First-principles data

Within PBEsol, a (110) slab of Fe₅Si₃ [I4/mcm] is found to have a work function φ of 4.9 eV. A (10-11) slab of YCoSi [P6₃/mmc] was studied in r2SCAN, where its work function φ equals 3.5 eV. Within PBEsol, a (10-11) slab of ZrNb₂N₂ [P6₃/mmc] is found to have a work function φ of 3.6 eV. Within r2SCAN, a (10-11) slab of MnCu₃Al₄ [R-3m] is found to have a work function φ of 3.9 eV. Within r2SCAN, a (041) slab of LaCo₄Al [Cmmm] is found to have a work function φ of 3.6 eV. A (010) slab of CoRhGe [Cmcm] was studied in r2SCAN, where its work function φ equals 4.5 eV. A (10-11) slab of Y₂Mn₃Ge [R-3m] was studied in r2SCAN, where its work function φ equals 3.0 eV. A (100) slab of L10 iron platinum was studied in r2SCAN, where its work function φ equals 4.5 eV.